Computed values

compound	symmetry	case	functional	remark	result	experimental value
IrVO5	C2/c, no. 15	temperature: 300	Boltzmann equation in PET-OMat, on a structure that the potential relaxed and DFT didn't	without scattering by electrons or spins	mean phonon thermal conductivity κ_ph at room temperature from the Peierls-Boltzmann equation with a learned interatomic potential 7.56 W/m-K; lattice contribution to the thermal conductivity at room temperature, maximum over all directions (Boltzmann transport, machine-learnt potential) 9.51 W/m-K; MLIP-BTE phonon thermal conductivity at room temperature, minimised over all directions 4.21 W/m-K; κ_L,max/κ_L,min at room temperature (MLIP, BTE) 2.26; average isotopically pure lattice thermal conductivity at room temperature (BTE, machine-learning potential) 7.57 W/m-K; a-axis lattice thermal conductivity at room temperature (BTE, machine-learned potential) 9.05 W/m-K	-
double perovskite Sm2CoMnO6	-	temperature: 300	Boltzmann equation in PET-OMat, on a structure that the potential relaxed and DFT didn't	without scattering by spins	mean phonon thermal conductivity κ_ph at room temperature from the Peierls-Boltzmann equation with a learned interatomic potential 4.89 W/m-K; lattice contribution to the thermal conductivity at room temperature, maximum over all directions (Boltzmann transport, machine-learnt potential) 5.79 W/m-K; MLIP-BTE phonon thermal conductivity at room temperature, minimised over all directions 4.35 W/m-K; κ_L,max/κ_L,min at room temperature (MLIP, BTE) 1.33; average isotopically pure lattice thermal conductivity at room temperature (BTE, machine-learning potential) 4.94 W/m-K; a-axis lattice thermal conductivity at room temperature (BTE, machine-learned potential) 4.72 W/m-K	-
BaGa2SiS6	P1, no. 1	temperature: 300	Boltzmann equation in PET-MAD, on a structure that the potential relaxed and DFT didn't	-	mean phonon thermal conductivity κ_ph at room temperature from the Peierls-Boltzmann equation with a learned interatomic potential 0.83 W/m-K; average isotopically pure lattice thermal conductivity at room temperature (BTE, machine-learning potential) 0.85 W/m-K; mean relative phonon linewidth at room temperature (BTE, machine-learning potential) 2.70 %; off-diagonal fraction κ_OD/κ_L at room temperature (phonon Boltzmann transport, MLFF) 14.00 %; τ_4ph⁻¹/τ_tot⁻¹ for heat-carrying phonons at room temperature (machine-learned potential, Boltzmann equation) 13.0 %; phonon mean free path at 50% cumulative lattice thermal conductivity at room temperature (BTE, machine-learning potential) 11.3 nm	-
CaTe	F-43m	temperature: 300	Boltzmann equation in PET-MAD, on a structure that the potential relaxed and DFT didn't	-	mean phonon thermal conductivity κ_ph at room temperature from the Peierls-Boltzmann equation with a learned interatomic potential 4.42 W/m-K; lattice contribution to the thermal conductivity at room temperature, maximum over all directions (Boltzmann transport, machine-learnt potential) 4.42 W/m-K; MLIP-BTE phonon thermal conductivity at room temperature, minimised over all directions 4.42 W/m-K; κ_L,max/κ_L,min at room temperature (MLIP, BTE) 1.00; average isotopically pure lattice thermal conductivity at room temperature (BTE, machine-learning potential) 4.51 W/m-K; mean relative phonon linewidth at room temperature (BTE, machine-learning potential) 1.34 %	-
ZnF2	Pbcn, no. 60	temperature: 300, grain: 20	Boltzmann equation in PET-MAD, on a structure that the potential relaxed and DFT didn't	-	mean phonon thermal conductivity κ_ph at room temperature from the Peierls-Boltzmann equation with a learned interatomic potential 5.12 W/m-K; lattice contribution to the thermal conductivity at room temperature, maximum over all directions (Boltzmann transport, machine-learnt potential) 5.68 W/m-K; MLIP-BTE phonon thermal conductivity at room temperature, minimised over all directions 4.71 W/m-K; κ_L,max/κ_L,min at room temperature (MLIP, BTE) 1.21; average isotopically pure lattice thermal conductivity at room temperature (BTE, machine-learning potential) 5.16 W/m-K; mean relative phonon linewidth at room temperature (BTE, machine-learning potential) 3.32 %	-
Y6WO12	R-3	temperature: 300	Boltzmann equation in PET-MAD, on a structure that the potential relaxed and DFT didn't	-	mean phonon thermal conductivity κ_ph at room temperature from the Peierls-Boltzmann equation with a learned interatomic potential 4.26 W/m-K; lattice contribution to the thermal conductivity at room temperature, maximum over all directions (Boltzmann transport, machine-learnt potential) 5.23 W/m-K; MLIP-BTE phonon thermal conductivity at room temperature, minimised over all directions 3.77 W/m-K; κ_L,max/κ_L,min at room temperature (MLIP, BTE) 1.39; average isotopically pure lattice thermal conductivity at room temperature (BTE, machine-learning potential) 4.26 W/m-K; mean relative phonon linewidth at room temperature (BTE, machine-learning potential) 2.52 %	-
ordered MgSn0.5Si0.5As2	I-4, no. 82	temperature: 300	Boltzmann equation in PET-MAD, on a structure that the potential relaxed and DFT didn't	-	mean phonon thermal conductivity κ_ph at room temperature from the Peierls-Boltzmann equation with a learned interatomic potential 15.49 W/m-K; lattice contribution to the thermal conductivity at room temperature, maximum over all directions (Boltzmann transport, machine-learnt potential) 15.72 W/m-K; MLIP-BTE phonon thermal conductivity at room temperature, minimised over all directions 15.38 W/m-K; κ_L,max/κ_L,min at room temperature (MLIP, BTE) 1.02; average isotopically pure lattice thermal conductivity at room temperature (BTE, machine-learning potential) 15.90 W/m-K; mean relative phonon linewidth at room temperature (BTE, machine-learning potential) 0.60 %	-
CdGeAs2	I-42d, no. 122	temperature: 300	Boltzmann equation in PET-MAD, on a structure that the potential relaxed and DFT didn't	-	mean phonon thermal conductivity κ_ph at room temperature from the Peierls-Boltzmann equation with a learned interatomic potential 8.31 W/m-K; lattice contribution to the thermal conductivity at room temperature, maximum over all directions (Boltzmann transport, machine-learnt potential) 8.45 W/m-K; MLIP-BTE phonon thermal conductivity at room temperature, minimised over all directions 8.24 W/m-K; κ_L,max/κ_L,min at room temperature (MLIP, BTE) 1.03; average isotopically pure lattice thermal conductivity at room temperature (BTE, machine-learning potential) 8.41 W/m-K; mean relative phonon linewidth at room temperature (BTE, machine-learning potential) 1.20 %	thermal conductivity 4.8 W/(m K)